- isolated slab with 6 metal-atom layers built from bulk P42/nmc HfO$_{2}$ in the (001) orientation, planes indexed using lattice constants 3.6, 3.6, 5.2 Å, after adsorption of 2 H$_{2}$O on each face of the 25 Å² cell: r2SCAN+rVV10 (remark: not checked against measurements; the film left that phase as it relaxed, and what it became depends on the search; sensitive to the arrangement of H) mean cation Bader charge in cation layer 1 (counted from the face with the higher vacuum level) 2.65 e, mean cation Bader charge in cation layer 2 (counted from the face with the higher vacuum level) 2.65 e, mean cation Bader charge in cation layer 3 (counted from the face with the higher vacuum level) 2.65 e, mean cation Bader charge in cation layer 4 (counted from the face with the higher vacuum level) 2.65 e, mean cation Bader charge in cation layer 5 (counted from the face with the higher vacuum level) 2.65 e, mean cation Bader charge in cation layer 6 (counted from the face with the higher vacuum level) 2.64 e
- isolated slab with 8 metal-atom layers built from bulk ferroelectric Pca21 ZrO$_{2}$ in the (101) orientation, polar axis along c, 1 H$_{2}$O adsorbed on each surface and 1 H⁺ transferred from the positive to the negative surface per 37 Å² cell: r2SCAN+rVV10 (remark: not checked against measurements) mean cation Bader charge in cation layer 1 (counted from the polarization's positive face) 2.62 e, mean cation Bader charge in cation layer 2 (counted from the polarization's positive face) 2.66 e, mean cation Bader charge in cation layer 3 (counted from the polarization's positive face) 2.68 e, mean cation Bader charge in cation layer 4 (counted from the polarization's positive face) 2.68 e, mean cation Bader charge in cation layer 5 (counted from the polarization's positive face) 2.68 e, mean cation Bader charge in cation layer 6 (counted from the polarization's positive face) 2.68 e
- isolated slab with 6 metal-atom layers built from bulk P21/c Hf$_{0.5}$Zr$_{0.5}$O$_{2}$ in the (010) orientation, ordering: alternating Hf/Zr planes, surface substitution: O → NH, 1 per face per cell, cell area: 27 Å²: r2SCAN+rVV10 (remark: not checked against measurements) mean cation Bader charge in cation layer 1 (counted from the surface, mean of both faces) 2.58 e, mean cation Bader charge in cation layer 2 (counted from the surface, mean of both faces) 2.65 e, mean cation Bader charge in cation layer 3 (counted from the surface, mean of both faces) 2.66 e
- a free-standing (110) film of 4 cation layers cut from rutile (P42/mnm) TiO2, 2×1 cell, with 2 H2O taken up on each face per 38 Å² cell: r2SCAN+rVV10 (remark: not checked against measurements) mean cation Bader charge in cation layer 1 (counted from the surface, mean of both faces) 2.34 e, mean cation Bader charge in cation layer 2 (counted from the surface, mean of both faces) 2.35 e